DFT results

The recoil ejection of SiF from the surface of clean Si(100)-p(2×2) buckled-dimer surface after addition of 6.8 F atoms per nm² (COM kick to SiF along the outward normal, E_recoil = 8.498 eV, 3 Si-Si bonds to slab, group's Si at depth 1.51 Å from topmost atom, A_cell = 1.18 nm², T = 0 K, one run) was studied in r2SCAN molecular dynamics, where its out-of-plane translational kinetic energy of the SiF group at time 102.99 fs equals 1.10 eV and its out-of-plane translational kinetic energy of the SiF group at time 125.84 fs equals 0.88 eV.